DFT results

Task: estimate the PET-OMat-S (machine-learned potential) result for HfGeSn4N8 [Pm].
Answer: max. Γ phonon freq. (computed cell) 797.6 cm^-1 and mixing energy relative to GeSn$_2$N$_4$ and HfSn$_2$N$_4$ in the P21/m structure 25.32 meV per atom

Task: estimate the PET-OMAD-S (machine-learned potential) result for Hf$_2$CN [P4/mmm, #123].
Answer: max. Γ phonon freq. (computed cell) 589.1 cm^-1 and mixing energy relative to HfC and HfN in the Fm$\bar{3}$m structure -77.67 meV per atom

Task: estimate the SevenNet-l3i5 (machine-learned potential) result for ScAl$_2$InN$_4$ [Cmmm, #65].
Answer: max. Γ phonon freq. (computed cell) 702.0 cm^-1

Task: estimate the r2SCAN result for MgPb2Br6 [P-31m].
Answer: max. Γ phonon freq. (computed cell) 191.2 cm^-1

Task: estimate the SevenNet-l3i5 (machine-learned potential) result for LuYIr6BC3 [P-6m2].
Answer: max. Γ phonon freq. (computed cell) 697.2 cm^-1

Task: estimate the MACE-MPA-0 (machine-learned potential) result for Ag$_6$AsPO$_8$ [P23, #195].
Answer: max. Γ phonon freq. (computed cell) 875.3 cm^-1 and mixing energy relative to Ag$_3$PO$_4$ and Ag$_3$AsO$_4$ in the P$\bar{4}$3n structure 1.534 meV per atom

Q: What does PBE give for RbK2AuO [P4/mmm]?
A: The max. Γ phonon freq. (computed cell) is 196.6 cm^-1.

Q: What does PBEsol give for SnGeSi$_4$O$_{12}$ [C222, #21]?
A: The max. Γ phonon freq. (computed cell) is 1221 cm^-1.

Task: estimate the MACE-MPA-0 (machine-learned potential) result for Ti4Ge2Ni3Si3 [C2].
Answer: max. Γ phonon freq. (computed cell) 332.6 cm^-1

Task: estimate the PBE result for Al$_4$As$_3$P [P$\bar{4}$3m, #215].
Answer: max. Γ phonon freq. (computed cell) 384.8 cm^-1

Task: estimate the PBEsol result for rocksalt aluminum nitride.
Answer: max. Γ phonon freq. (computed cell) 709.5 cm^-1

Q: What does PBE give for Cu$_4$SO [P$\bar{4}$3m, #215]?
A: The max. Γ phonon freq. (computed cell) is 562.9 cm^-1, the Poisson's ratio (Voigt–Reuss–Hill average) is 0.475, the longitudinal wave speed c$_L$ in a polycrystal is 4.228 km s⁻¹, the transverse wave speed c$_T$ in a polycrystalline solid is 0.920 km s⁻¹ and the elastic Debye temperature θ$_D$ is 123.3 K.

Q: What does PBE give for zincblende scandium nitride [F$\bar{4}$3m, #216]?
A: The max. Γ phonon freq. (computed cell) is 598.2 cm^-1.

Q: What does PBEsol give for ScGaO$_3$ [R3c, #161]?
A: The max. Γ phonon freq. (computed cell) is 642.8 cm^-1.

Task: estimate the PBEsol result for Li$_8$S$_3$O [Pm$\bar{3}$m, #221].
Answer: max. Γ phonon freq. (computed cell) 575.0 cm^-1

Task: estimate the PBE result for a 2D slab of Ge$_4$SeS$_3$.
Answer: max. Γ phonon freq. (computed cell) 321.0 cm^-1 and ΔE$_{mix}$ vs. isostructural 2D GeSe and 2D GeS 4.708 meV per atom

Q: What does PBEsol give for KLiTaNbO6 [C2]?
A: The max. Γ phonon freq. (computed cell) is 767.0 cm^-1.

Task: estimate the PBEsol result for BaCaZrTiO$_6$ [F$\bar{4}$3m, #216].
Answer: max. Γ phonon freq. (computed cell) 828.8 cm^-1

Task: estimate the PBEsol result for InAlGa2As3Sb [Cm].
Answer: max. Γ phonon freq. (computed cell) 357.1 cm^-1 and mixing energy relative to InGa$_3$As$_3$Sb and InAl$_3$As$_3$Sb in the Cm structure 11.81 meV per atom

Q: What does PET-MAD-S 1.6 (machine-learned potential) give for Ca$_3$Hg$_3$As$_2$P [P$\bar{6}$, #174]?
A: The max. Γ phonon freq. (computed cell) is 183.7 cm^-1.

Q: What does PET-MAD-S 1.6 (machine-learned potential) give for In4Sb3As [P-43m]?
A: The max. Γ phonon freq. (computed cell) is 192.4 cm^-1 and the mixing energy relative to InAs and InSb in the F$\bar{4}$3m structure is 17.59 meV per atom.

Q: What does PBE give for Ce$_2$SnSiO$_8$ [I$\bar{4}$m2, #119]?
A: The max. Γ phonon freq. (computed cell) is 831.8 cm^-1, the mixing energy relative to CeSiO$_4$ and CeSnO$_4$ in the I41/amd structure is 20.55 meV per atom, the G$_H$ is 40.24 GPa and the E$_{Hill}$ is 110.1 GPa.

Task: estimate the PBE result for Ga$_4$As$_3$P [P$\bar{4}$3m, #215].
Answer: max. Γ phonon freq. (computed cell) 321.9 cm^-1 and mixing energy relative to GaAs and GaP in the F$\bar{4}$3m structure 6.843 meV per atom

Q: What does PBE give for NaLi$_3$H$_4$ [Pm$\bar{3}$m, #221]?
A: The max. Γ phonon freq. (computed cell) is 1137 cm^-1 and the mixing energy relative to NaH and LiH in the Fm$\bar{3}$m structure is 59.05 meV per atom.

Task: estimate the r2SCAN result for Rb$_2$SnClI$_5$ [I4mm, #107].
Answer: max. Γ phonon freq. (computed cell) 266.4 cm^-1

Q: What does r2SCAN give for Al$_6$AsP$_2$Sb$_3$ [Cm, #8]?
A: The max. Γ phonon freq. (computed cell) is 409.3 cm^-1 and the mixing energy relative to Al$_2$AsSb and Al$_2$PSb in the R3m structure is -0.358 meV per atom.

Task: estimate the MACE-MPA-0+D3(BJ) (machine-learned potential) result for potassium bismuthate [R$\bar{3}$c, #167].
Answer: max. Γ phonon freq. (computed cell) 654.0 cm^-1

Task: estimate the LDA result for rocksalt tin monosulfide.
Answer: max. Γ phonon freq. (computed cell) 121.0 cm^-1

Q: What does revPBE+D3(BJ) give for In$_2$Al$_2$AsPSb$_2$ [Pm, #6]?
A: The max. Γ phonon freq. (computed cell) is 369.2 cm^-1.

Task: estimate the SevenNet-0 (machine-learned potential) result for KNa3Se2 [C2/m].
Answer: max. Γ phonon freq. (computed cell) 216.2 cm^-1

Task: estimate the PBE result for CuAu-ordered GaAlAs$_2$.
Answer: max. Γ phonon freq. (computed cell) 360.8 cm^-1

Q: What does r2SCAN give for Na4SeSO8 [F222]?
A: The max. Γ phonon freq. (computed cell) is 1113 cm^-1 and the mixing energy relative to Na$_2$SeO$_4$ and Na$_2$SO$_4$ in the Fddd structure is 3.146 meV per atom.